Simulation summary

We ran GGA-PBEsol on LiScPtSn (F-43m) (remark: without LO-TO splitting) and found that its highest optical phonon frequency at Γ is 371 cm⁻¹. We ran SevenNet-l3i5 (machine-learned potential) on SiC (P42/mnm) and found that its ΔHf is -0.22 eV per atom. Measurements on SiC (cubic, beta, F-43m) find a formation enthalpy of -0.338 eV/atom (298.15 K).